First-principles data

| Formula | Space group | Case | measured | Theory | Result |
|---|---|---|---|---|---|
| Sc2InN3 | P-3m1 | - | - | SevenNet-l3i5 (machine-learned potential) | C44 83.33 GPa; isotropic Poisson ratio (VRH) 0.268; speed of sound (longitudinal, polycrystalline) 7.408 km s⁻¹; v<sub>t</sub> (polycrystal) 4.172 km s⁻¹; Debye temperature from elastic constants 603.0 K |
| cadmium indium selenide (CdIn<sub>2</sub>Se<sub>4</sub>) | P-42m | +6.75% shear strain between [110] and [001] | unstrained CdIn2Se4 (pseudocubic, P-42m): smallest direct gap = 1.72 eV (300 K, optical) | HSE06@PBE | calculated minimum direct band gap 1.501 eV |